First-principles data

Formula & Space group & Case & Functional & Remark & Result \\
\hline
P42/nmc tetragonal Hf0.5Zr0.5O2, Ga on 6.25% of cation sites, compensating O vacancies on 1.56% of O sites & - & film constrained in plane to the (111) net of the polar phase, biaxially strained by 0%, own lowest-energy orientation, alloy modeled by one Hf15Zr15Ga2O63 SQS & DFT-PBEsol & not checked against measurements; the tetragonal cell is distorted, and is tetragonal only on average & short lattice constant of the pseudocubic cell 5.051 Å; intermediate-length cell edge in the pseudocubic setting 5.061 Å; longest pseudocubic lattice parameter 5.178 Å \\
HfZrO4 & #7 & La_Zr defect, polar orthorhombic phase, Hf and Zr in alternate (001) planes, charge +2, spin 3/2, about C1 symmetry, nucleus: O with 2 Hf at 2.08 to 2.09 Å, 1 O at 2.29 Å and 1 La at 2.43 Å, 4.4 Å from the atom with the most spin & hybrid DFT (HSE06) & a lower, rearranged state exists; the ground state is unsure; the defect's images may have set the spin's place & oxygen-17 hyperfine interaction tensor eigenvalue closest to zero 1.71 MHz; ¹⁷O principal hyperfine coupling constant (middle by magnitude) 2.39 MHz; largest-magnitude principal value of the ¹⁷O hyperfine tensor -57.7 MHz; core-polarisation term of the isotropic ¹⁷O HFCC 17.2 MHz \\
dissociation of adsorbed Mo(CO)5 into adsorbed Mo(CO)4 and CO on the Si-terminated (112) surface of tetragonal MoSi2 & - & - & r2SCAN+rVV10//rev-vdW-DF2 & the same calculation in rev-vdW-DF2 missed its lab check & activation energy from the adsorbed reactant 0.44 eV \\
reaction Ru(C2H5)Cp(CO)2* → Ru(cyclo[CCHCHCHCH])(C2H5)(CO)2* + H* on Ru(0001) precovered with 7.5 H per nm² & - & in-plane cell area 1.59 nm² & harmonic transition-state theory on optB88-vdW//rev-vdW-DF2 & the same calculation in rev-vdW-DF2 missed its lab check on clean surfaces' barriers; may be too fast, as any rise to the separated fragments isn't counted & log10(k_f/s⁻¹) at 200 °C 11.1; log10(k_f/s⁻¹) at 300 °C 11.5; log10(k_f/s⁻¹) at 400 °C 11.7; log10 of the reactive sticking probability at 300 °C, assuming no blocking by the layer 0.0 \\